Computed values

r2SCAN predicts that Zr$_5$MnZn$_4$ (No. 123) has a nearest neighbours (Zr–Zn) of 2.87 Å and a nearest neighbours (Zr–Mn) of 2.89 Å.
r2SCAN gives TaRh$_2$Pt$_6$ (No. 136) a nearest neighbours (Rh–Pt) of 2.69 Å, a nearest neighbours (Ta–Rh) of 2.72 Å and a nearest neighbours (Ta–Pt) of 2.73 Å.
r2SCAN+rVV10 gives BaSrCdAs$_2$ (No. 36) a nearest neighbours (Cd–As) of 2.71 Å, a nearest neighbours (Sr–As) of 3.06 Å and a nearest neighbours (Ba–As) of 3.26 Å.
r2SCAN gives Zr$_3$FeGe$_3$ (No. 12) a nearest neighbours (Fe–Ge) of 2.34 Å, a nearest neighbours (Ge–Ge) of 2.60 Å and a nearest neighbours (Zr–Ge) of 2.74 Å.
r2SCAN predicts that PrCdGa (No. 189) has a nearest neighbours (Cd–Ga) of 2.86 Å and a nearest neighbours (Pr–Ga) of 3.13 Å.
r2SCAN+rVV10 gives C6H9N3O5 (P-1) a nearest neighbours (H–O) of 0.98 Å, a nearest neighbours (H–N) of 1.02 Å, a nearest neighbours (C–H) of 1.08 Å, a nearest neighbours (C–O) of 1.23 Å and a nearest neighbours (C–N) of 1.32 Å.
r2SCAN+U gives SrLaCuGaO$_5$ (No. 9) a nearest neighbours (Ga–O) of 1.81 Å, a nearest neighbours (Cu–O) of 1.93 Å, a nearest neighbours (La–O) of 2.45 Å and a nearest neighbours (Sr–O) of 2.52 Å.
r2SCAN+rVV10 predicts that β-FeSe (No. 129) has a nearest neighbours (Fe–Se) of 2.42 Å.
r2SCAN+rVV10 gives Cr$_2$Se$_3$S (No. 156) a nearest neighbours (Cr–S) of 2.34 Å and a nearest neighbours (Cr–Se) of 2.46 Å.
r2SCAN predicts that NaLiPdSe$_2$ (No. 36) has a nearest neighbours (Pd–Se) of 2.48 Å, a nearest neighbours (Li–Se) of 2.66 Å and a nearest neighbours (Na–Se) of 2.99 Å.
r2SCAN gives RbGaSn (No. 194) a nearest neighbours (Ga–Sn) of 2.63 Å and a nearest neighbours (Rb–Ga) of 3.95 Å.
r2SCAN+rVV10 gives CsCuMgS$_2$ (No. 67) a nearest neighbours (Cu–S) of 2.15 Å, a nearest neighbours (Mg–S) of 2.46 Å and a nearest neighbours (Cs–S) of 3.53 Å.
r2SCAN+rVV10 predicts that Ti2NbS6 (C2/m) has a nearest neighbours (Ti–S) of 2.41 Å and a nearest neighbours (Nb–S) of 2.45 Å.
r2SCAN predicts that RuRhPt$_2$ (No. 160) has a nearest neighbours (Ru–Rh) of 2.60 Å and a nearest neighbours (Pt–Pt) of 2.73 Å.
r2SCAN gives Mg2PdSn2 (C2/m) a nearest neighbours (Pd–Sn) of 2.70 Å, a nearest neighbours (Mg–Pd) of 2.81 Å and a nearest neighbours (Mg–Sn) of 2.83 Å.
r2SCAN predicts that MgAg7Zn2Sb2 (Cmmm) has a nearest neighbours (Ag–Ag) of 2.75 Å, a nearest neighbours (Ag–Zn) of 2.76 Å, a nearest neighbours (Ag–Sb) of 2.84 Å and a nearest neighbours (Mg–Ag) of 2.91 Å.
r2SCAN predicts that V$_2$MoMn$_3$B$_4$ (No. 38) has a nearest neighbours (B–B) of 1.76 Å, a nearest neighbours (Mn–B) of 2.19 Å, a nearest neighbours (V–B) of 2.26 Å and a nearest neighbours (Mo–B) of 2.30 Å.
r2SCAN predicts that Ca$_2$Ta$_2$O$_7$ (No. 36) has a nearest neighbours (Ta–O) of 1.86 Å and a nearest neighbours (Ca–O) of 2.32 Å.
r2SCAN+U gives Fe$_3$(BO$_3$)F$_3$ (No. 176) a nearest neighbours (B–O) of 1.39 Å and a nearest neighbours (Fe–F) of 1.98 Å.
r2SCAN predicts that Ag$_6$Au (No. 166) has a nearest neighbours (Ag–Ag) of 2.82 Å and a nearest neighbours (Ag–Au) of 2.83 Å.
r2SCAN predicts that Ce$_3$Cu$_3$Sb$_4$ (No. 220) has a nearest neighbours (Cu–Sb) of 2.72 Å and a nearest neighbours (Ce–Cu) of 3.00 Å.
r2SCAN predicts that Ti4NiZn3 (P4/mmm) has a nearest neighbours (Ti–Ni) of 2.59 Å and a nearest neighbours (Ti–Zn) of 2.71 Å.
r2SCAN predicts that LaIrSiN (No. 129) has a nearest neighbours (Si–N) of 1.75 Å, a nearest neighbours (Ir–Si) of 2.37 Å and a nearest neighbours (La–N) of 2.43 Å.
r2SCAN+rVV10 gives Th$_2$IrBr$_2$ (No. 166) a nearest neighbours (Th–Ir) of 2.85 Å and a nearest neighbours (Th–Br) of 3.15 Å.